Calculated properties

TiW2VC2 (space group Pm)
functional: PET-MAD-S 1.6 (machine-learned potential)
formation energy from the elements: -0.45 eV/atom

Pd2SnPtTe4 (space group Pm, #6), 1/1 superlattice
functional: DFT-PBEsol
formation energy from the elements: -0.25 eV/atom

ordered AlAs0.5P0.5 (space group Pmmn, #59), 4/4 superlattice
functional: SCAN
remark: doubtful: it includes the strain energy of another functional's geometry
formation energy from the elements: -0.32 eV/atom

MoSe2, 2D sheet
functional: DFT (LDA)
formation energy from the elements: -0.63 eV/atom

SrCaScReO6 (space group R-3m, #166), 2/2 superlattice
functional: DFT-PBEsol
formation energy from the elements: -2.71 eV/atom

CsTaSe3 (space group P63mc, #186)
functional: DFT-r2SCAN
formation energy from the elements: -1.18 eV/atom

ordered Mo0.5W0.5O3 (space group R-3m, #166), 2/2 superlattice
functional: LAK
formation energy from the elements: -2.21 eV/atom

ZrHfGe2 (space group Pmmm)
functional: DFT-PBE
formation energy from the elements: -0.54 eV/atom

PtNiSi2 (space group Pmn21, #31)
functional: PET-OMat-S (machine-learned potential)
formation energy from the elements: -0.55 eV/atom

defect chalcopyrite HgGa2S4 (space group I-4)
functional: MACE-MPA-0 (machine-learned potential)
formation energy from the elements: -0.55 eV/atom

In2Al2PNSb2 (space group P3m1), 2 + 2 superlattice
functional: DFT-PBEsol
formation energy from the elements: -0.05 eV/atom

MnFe3Pt2Co2 (space group Amm2, #38)
functional: SevenNet-0 (machine-learned potential)
remark: doubtful: it relaxed to a cell whose proportions differ from the given one's by over 8%
formation energy from the elements: -0.08 eV/atom

SnPbSTe (space group Pm, #6), 1/1 superlattice
functional: MACE-MPA-0 (machine-learned potential)
formation energy from the elements: -0.38 eV/atom

TaNbW2S4Se4 (space group Pm, #6), 2/2 superlattice
functional: PBE+D3(BJ)
formation energy from the elements: -0.86 eV/atom

cubic antiperovskite Li3OBr
functional: DFT-PBEsol
formation energy from the elements: -1.78 eV/atom

SnBiSbTe4, 2D sheet
functional: DFT-PBEsol
remark: doubtful: it includes the strain energy of another functional's geometry
formation energy from the elements: -0.17 eV/atom